Computed values

| Compound | System | Method | Remark | Result |
|---|---|---|---|---|
| amorphous InGaO_x (In/Ga = 1/2) | O atom (bonded to 3 Ga at 1.78 to 2.03 Å), defect-free quenched configuration #8 | r²SCAN with semicore states | such values missed their lab check; a learned potential made the glass | ¹⁷O QCC (C_Q) 5.28 MHz |
| amorphous InGaO_x (In/Ga = 1/1) | O atom (bonded to 3 In and 1 Ga; 3.47 Å from the defect) at an O vacancy with one H 4.3 Å away (charge -1; as H on metal; the missing O was bonded to 1 In and 2 Ga; the metals nearest to the vacant site are Ga at 1.6 Å, Ga at 1.7 Å, In at 1.8 Å, Ga at 2.7 Å and Ga at 4.2 Å) | r2SCAN meta-GGA | such values missed their lab check; a learned potential made the glass; metals trap two of the electrons, and in HSE06 such forms are almost never as stable as charge +1 | ¹⁷O QCC (C_Q) -4.25 MHz; η (EFG) 0.42 |
| In-Ga-Zn oxide (amorphous, 4:1:1 metal atomic ratio) | O atom (bonded to 2 In and 1 Ga; 3.83 Å from the defect) at an O vacancy holding one H (charge -1; as H on metal; the missing O was bonded to 1 In and 2 Ga; nearest metals Ga at 1.6 Å, In at 1.7 Å, Ga at 2.1 Å, In at 3.5 Å and In at 3.6 Å) | LAK on r²SCAN geometries | such values missed their lab check; a learned potential made the glass; it may ionize in a larger cell; metals trap two of the electrons, and in HSE06 such forms are almost never as stable as charge +1 | ¹⁷O QCC (C_Q) 4.73 MHz |
| amorphous GaZnO_x (Ga/Zn = 1/1) | O atom (bonded to 1 Ga and 3 Zn; 3.70 Å from the defect) at interstitial H (charge +1; as a hydroxyl; nearest metals Ga at 2.3 Å, Zn at 2.4 Å, Zn at 2.5 Å, Ga at 2.7 Å and Ga at 2.8 Å) | LAK on r²SCAN geometries | such values missed their lab check; a learned potential made the glass | ¹⁷O QCC (C_Q) 1.08 MHz |
| amorphous Ga-Zn oxide (Ga:Zn = 1:2) | O atom (bonded to 1 Ga and 2 Zn at 1.82 to 2.00 Å), defect-free, quenched sample 3 | r²SCAN with semicore states | such values missed their lab check; a learned potential made the glass | ¹⁷O QCC (C_Q) -4.72 MHz |
| In-Ga-Zn oxide (amorphous, 1:3:6 metal atomic ratio) | O atom (bonded to 1 Ga and 3 Zn; 2.86 Å from the defect) at an O vacancy holding one H (charge +1; as H on metal; the missing O was bonded to 2 Ga and 1 Zn; nearest metals Ga at 1.8 Å, Ga at 1.8 Å, Zn at 2.6 Å, Zn at 3.2 Å and Ga at 3.4 Å) | LAK on r²SCAN geometries | such values missed their lab check; a learned potential made the glass; the sign means little, as η is near 1 | ¹⁷O QCC (C_Q) -3.42 MHz |
| In-Ga-Zn oxide (amorphous, 2:1:3 metal atomic ratio) | O atom (bonded to 1 In and 3 Zn at 1.92 to 2.20 Å), defect-free quenched configuration #4 | LAK on r²SCAN geometries | such values missed their lab check; a learned potential made the glass | ¹⁷O QCC (C_Q) 1.78 MHz |
| In-Ga-Zn oxide (amorphous, 3:2:1 metal atomic ratio) | O atom (bonded to 1 In, 2 Ga and 1 Zn at 1.91 to 2.30 Å), defect-free quenched configuration #5 | LAK on r²SCAN geometries | such values missed their lab check; a learned potential made the glass; the sign means little, as η is near 1 | ¹⁷O QCC (C_Q) -3.40 MHz |
| In-Ga-Zn oxide (amorphous, 3:1:1 metal atomic ratio) | O atom (bonded to 2 In, 1 Ga and 1 Zn at 1.90 to 2.28 Å), defect-free quenched configuration #6 | LAK on r²SCAN geometries | such values missed their lab check; a learned potential made the glass; the sign means little, as η is near 1 | ¹⁷O QCC (C_Q) -1.83 MHz |
| amorphous InZnO_x (In/Zn = 1/3) | O atom (bonded to 1 In and 3 Zn; 2.79 Å from the defect) at an O vacancy with one H 2.4 Å away (charge -1; as H on metal; the missing O was bonded to 1 In and 3 Zn; the metals nearest to the vacant site are In at 1.7 Å, Zn at 1.8 Å, Zn at 2.0 Å, Zn at 2.3 Å and In at 3.3 Å) | LAK on r²SCAN geometries | such values missed their lab check; a learned potential made the glass; it may ionize in a larger cell; metals trap two of the electrons, and in HSE06 such forms are almost never as stable as charge +1 | ¹⁷O QCC (C_Q) 4.62 MHz |
| In-Ga-Zn oxide (amorphous, 2:1:2 metal atomic ratio) | O atom (bonded to 1 In and 2 Ga at 1.83 to 2.18 Å), defect-free quenched configuration #5 | r²SCAN with semicore states | such values missed their lab check; a learned potential made the glass | ¹⁷O QCC (C_Q) 5.05 MHz |
| amorphous Ga-Zn oxide (Ga:Zn = 2:1) | O atom (bonded to 1 Ga and 3 Zn; to 2 Ga and 3 Zn without the defect; 2.43 Å from the defect) at an O vacancy holding two H (charge 0; as two H on metals; the missing O was bonded to 2 Ga and 2 Zn; nearest metals Zn at 1.7 Å, Ga at 2.0 Å, Ga at 2.2 Å, Zn at 2.4 Å and Zn at 3.5 Å) | r2SCAN meta-GGA | such values missed their lab check; a learned potential made the glass | ¹⁷O QCC (C_Q) -2.47 MHz; η (EFG) 0.60 |